DFT results

When C$_6$H$_{11}$NSe$_5$ (P1, No. 1) is calculated with HSE06+D3, the calculated band gap is 2.4 eV.
When Cr$_3$CP (Cmcm, No. 63) (NSP calculation) is calculated with PBEsol, the calculated band gap is 0.0 eV.
We ran HSE06 on CdLiLaAs$_2$ (P3m1, No. 156) ((0001) biaxial strain, ε$_∥$ = +1.5%, ε$_⊥$ = 0) and found that its calculated band gap is 1.4 eV.
When Ga$_2$LiPSe$_2$ (I-4m2, No. 119) is calculated with HSE06, the calculated band gap is 2.4 eV.
We ran r²SCAN+SOC on AlNiCoTa (F-43m, No. 216) and found that its calculated band gap is 0.0 eV.
We ran GAM on AlIrSrO$_6$ (P-31c, No. 163) and found that its calculated band gap is 0.0 eV.
When NiCo$_3$Ir (Imm2, No. 44) ((010) biaxial strain, ε = +1%) is calculated with HSE06, the calculated band gap is 0.0 eV.
We ran PBEsol+DMFT on Ni9GeSb2 (P4/mmm) (-3% uniaxial strain along [001]) and found that its calculated band gap is 0.0 eV.